r²SCAN-L predicts that Cu2In (C2/m) has a volume per atom of 15.3 Å3/atom.

DFT (PBEsol) gives PbSb2O6 (lead metaantimonate) (P-31m) (-4.5% equibiaxial strain in (0001)) a calculated direct band gap of 2.832 eV.

GW (G0W0@r²SCAN) predicts that dolomite CaMgC2O6 (R-3) (+1.6% uniaxial strain along [11-20], other dimensions held) has a calculated direct band gap of 9.310 eV.

r2SCAN meta-GGA predicts that Co3Zn2Sn (P-3m1) (lattice fixed to that of Co3Zn2Ge) has an average nearest-neighbor distance of 2.400 Å and a mean bond length between the Sn site and its 8 nearest neighbours of 2.461 Å.

HSE06 hybrid DFT gives IrSb2 (Fm-3m) a D(E) averaged from about 0.2 eV below to about 0.2 eV above EF of 0.397 states/eV per atom and an average Fermi velocity of 8.109 10⁵ m/s.

DFT (PBEsol) gives CoNiGa2 (P4/mmm) (P4/mmm ordered phase, 11% dissimilar pairs) a D(E) averaged from about 0.4 eV below to about 0.4 eV above EF of 0.529 states/eV per atom, a spin polarization P close to the Fermi level of 3.58 % and a maximum atom-resolved spin moment of 0.319 μB.

r2SCAN meta-GGA gives Cs2MgPb (Cmcm) an electron effective mass of 0.14 m_e.

When AuSn (hexagonal, P63/mmc) is measured, the formation enthalpy is -30.5 kJ/mol (298 K). DFT (PBEsol) predicts that AuSn (P21/m) has a formation energy from the elements of -0.19 eV/atom.

TASK predicts that C18H10Cl2 (P-1) (at 4 GPa) has a calculated band-gap energy of 1.13 eV.

r2SCAN meta-GGA gives La2Pd2Ag (Cmmm) (-3% biaxial strain in the (001) plane) a lattice constant a of 4.080 Å, a cell parameter along the b axis of 14.52 Å, a unit cell dimension c of 4.016 Å, a mass per unit volume of 8.352 g/cc, an average nearest-neighbor distance of 2.829 Å and a shortest La nearest-neighbour distance of 2.984 Å.

GAM gives PbSb2S4 (R-3m) a directional harmonic mean hole mass ⟨1/mh*⟩⁻¹ of 0.901 m_e.

WC gives ScIrCoSi (F-43m) (remark: doubtful: it includes the strain energy of another functional's geometry) a formation energy from the elements of -0.70 eV/atom.

TM predicts that Mg2PbCl6 (P-31m) (-1.5% biaxial strain in the (0001) plane) has a strain energy of 2.328 meV/atom and a mean in-plane stress σ∥ (positive = tensile) of -0.958 GPa.

HSE06+D3 predicts that OsO4 (osmium tetroxide) (I-42m) (at a pressure of 2 GPa) has a calculated band-gap energy of 4.38 eV.

DFT (PBEsol) gives CoPS (Pmn21) an onset of the high-absorption region (α ≥ 10/μm) of 1.322 eV, a R(589 nm) of 48.81 %, a RI at 589 nm of 5.173, a 589 nm extinction coefficient of 1.521, a RI at 193 nm of 1.573 and a 193 nm extinction coefficient of 2.083.

r²SCAN+D3(BJ) gives C10H2F4O2Se (P-1) an electron effective mass of 1.08 m_e.